* monoclinic TiSnSe<sub>4</sub> (P2/c, No. 13), sheet, number of layers: 1: r²SCAN+D3(BJ) cleavage energy 0.34 J/m²
* ZrVS4 (Pc), (010) surface, 18.1 Å film: DFT (PBEsol) density of states within about 0.2 eV of the Fermi level 0.326 states/eV per atom, spin polarisation near the Fermi level 96.27 %, largest spin moment on one atom 1.202 μB
* monoclinic SnGeS<sub>3</sub> (P2<sub>1</sub>/c, No. 14), sheet, layer count 2: MS-B86bl ionization energy 5.47 eV
* Zr2Si (I4/mcm), Cr substituting for Zr, 25% Cr: hybrid DFT (HSE06) density of states within about 0.4 eV of the Fermi level 0.378 states/eV per atom, spin polarisation near the Fermi level 22.70 %, net spin moment of the cell 1.965 μB, largest spin moment on one atom 3.696 μB
* hexagonal Y<sub>8</sub>Te (P-62m, No. 189), neutral Te interstitial, 27 atoms per supercell: hybrid DFT (HSE06) density of states within about 0.4 eV of the Fermi level 0.825 states/eV per atom
* monoclinic MgCu<sub>2</sub>SiS<sub>2</sub>Se<sub>2</sub> (C2, No. 5), N at the S position, 1 of 8 replaced: DFT (PBEsol) (remark: doubtful) net spin moment of the cell 0.142 μB, largest spin moment on one atom 0.027 μB
* monoclinic W<sub>6</sub>As<sub>11</sub>Br (Cm, No. 8): DFT (r2SCAN) density of states within about 0.4 eV of the Fermi level 0.450 states/eV per atom
* tetragonal Li<sub>2</sub>TlICl<sub>2</sub> (I-42m, No. 121): mBEEF (remark: doubtful) electron effective mass 1.52 electron masses